First-principles data

| Formula | Symmetry | System | Method | Remark | Result |
|---|---|---|---|---|---|
| gaseous In(NEtMe)3 | - | name: tris(ethylmethylamido)indium | binary-encounter-Bethe (BEB) theory on G0W0 levels//ωB97X-D3(BJ) | not checked against measurements | electron-impact total ionization cross section (TICS) at 8 eV 0.129 Å²; electron-impact total ionization cross section (TICS) at 10 eV 1.29 Å²; electron-impact total ionization cross section (TICS) at 12 eV 2.70 Å²; electron-impact total ionization cross section (TICS) at 15 eV 6.57 Å²; electron-impact total ionization cross section (TICS) at 20 eV 15.2 Å²; electron-impact total ionization cross section (TICS) at 30 eV 27.6 Å² |
| amorphous In-Ga oxide (In:Ga = 3:1) | - | Ga atom (bonded to 5 O; 3.25 Å from the defect) at interstitial H (charge -1; as H on metal; nearest metals In at 1.9 Å, In at 1.9 Å, In at 2.4 Å, In at 3.1 Å and In at 3.2 Å) | r2SCAN meta-GGA | not checked against measurements; a learned potential made the glass; usually not the lowest form at this charge; without the cell's charged background, about 0.2 eV higher per unit of positive charge; with the core hole its sign may differ | initial-state Ga 1s core-level binding energy shift relative to the Ga average in the defect-free film 0.14 eV; initial-state contribution to the Ga 1s binding energy shift, referenced to the same atom with no defect present -0.01 eV |
| W2C | P-31m | N migration by the interstitial mechanism, at rest N takes a site of C and pushes that atom out, at the highest saddle for diffusion within the (001) plane, N next to 4 W | r2SCAN meta-GGA | - | lower local-mode energy ħω_⊥ of nitrogen transverse to the path (frozen host) 49 meV; higher vibrational energy ħω of N perpendicular to the migration path (host atoms fixed) 108 meV |
| alpha-quartz SiO$_{2}$ | P3$_{2}$21, No. 154 | zirconium substituting for silicon complexed with sodium in an interstitial position, most stable geometry for each charge state | DD-r2SCAN | not checked against measurements | lowest principal value of the elastic dipole tensor for q = +1, E$_{F}$ = E$_{VBM}$ (positive = expansive) 2.3 eV; elastic dipole P$_{mid}$ (intermediate eigenvalue, positive for outward expansion of the crystal), charge +1, E$_{F}$ = VBM 5.5 eV; most positive principal value of the elastic dipole tensor for charge state +1, Fermi level pinned at the VBM (positive for an expansive defect) 16.3 eV |
| HCO on the (111) surface of iridium precovered with 7.8 CO species per nm² | - | in-plane cell area 1.03 nm² | rev-vdW-DF2 | this method missed its lab check on clean surfaces; the layer rearranges into a higher form than its reference, and a lower one may exist | ΔE$_{f}$ (vs. CH$_{4}$(g), H$_{2}$O(g), H$_{2}$(g)) 1.47 eV; ΔE$_{ads}$ relative to the clean surface (positive = weaker adsorption) 0.33 eV |
| Si(111) surface with each outermost Si atom capped by one Cl atom | - | Al atom (in C4H10AlO; bonded to O and C, and to Cl of the surface) of reacted AlMe2(OiPr) (split into C4H10AlClO (with Cl from the slab, with no bond to the surface) and CH3 (on Si)), adsorption density 0.87 nm⁻² | r2SCAN on r2SCAN+rVV10 geometries | other products may be lower | Bader atomic charge q(Al) in the electronic ground state 2.33 e; atoms-in-molecules (AIM) charge on Al with the core vacancy present and its charge counted 2.49 e; Bader electron gain ΔN of the adsorbate in response to core ionization (overestimates the transferred charge) 0.32 |
| prereaction complex for the ligand exchange MoHCl$_{4}$(g) + BH$_{3}$(g) → MoH$_{2}$Cl$_{3}$(g) + BH$_{2}$Cl(g) | - | spin multiplicity 2 | ωB97M-V//ωB97X-D3(BJ) (ωB97X-V for some structures) | not checked against measurements | enthalpy minus the summed enthalpies of the isolated reactants, all at 298 K -67.4 kJ/mol |
| reaction Ni(tmeda)Cl* + AlH(CH3)2Cl* → NiH(tmeda)Cl* + Al(CH3)2Cl* on Al-terminated Ni2Al3(10-11) | - | tmeda: tetramethylethylenediamine | rev-vdW-DF2 | this method puts whole depositions too far uphill | reaction energy for separately adsorbed reactants and products -0.03 eV |